DFT results

[r2SCAN meta-GGA] ZrTi2Zn (space group P4/mmm): net spin moment = 0.00 Bohr magnetons per atom
[r2SCAN+rVV10] Rb2CrAs2 (space group Ibam): net spin moment = 0.40 Bohr magnetons per atom
[r2SCAN meta-GGA] Mn5Co6Ru (space group Cmmm): net spin moment = 2.10 Bohr magnetons per atom
[r2SCAN meta-GGA] MgMn4P2 (space group Cmmm): net spin moment = 0.00 Bohr magnetons per atom
[r2SCAN meta-GGA] V2CoAl (space group I4/mmm): net spin moment = 0.20 Bohr magnetons per atom
[r2SCAN+rVV10] Rb3PbNp3Se8 (space group R-3m): net spin moment = 0.67 Bohr magnetons per atom
[r2SCAN meta-GGA] Mn3PdP2 (space group Pmc21): net spin moment = 0.84 Bohr magnetons per atom
[r2SCAN+U] CaCuV2O7 (space group P2/c): net spin moment = 0.00 Bohr magnetons per atom
[r2SCAN+rVV10] Na2PuAgSb2 (space group Pmc21): net spin moment = 0.00 Bohr magnetons per atom
[r2SCAN+U] FrCe(SO4)2 (space group P-3): net spin moment = 0.08 Bohr magnetons per atom
[r2SCAN meta-GGA] Sc10As3Se3 (space group P-62m): net spin moment = 0.00 Bohr magnetons per atom
[r2SCAN meta-GGA] Mn3FeP4 (space group Pm): net spin moment = 0.00 Bohr magnetons per atom
[r2SCAN+U] V4OF11 (space group P1): net spin moment = 0.44 Bohr magnetons per atom
[r2SCAN meta-GGA] FeNiPt2 (space group P4/mmm): net spin moment = 1.21 Bohr magnetons per atom
[r2SCAN+rVV10] BiIn2Se4 (space group I4/m): net spin moment = 0.00 Bohr magnetons per atom
[r2SCAN+rVV10] Y2ZnTe (space group Cmcm): net spin moment = 0.11 Bohr magnetons per atom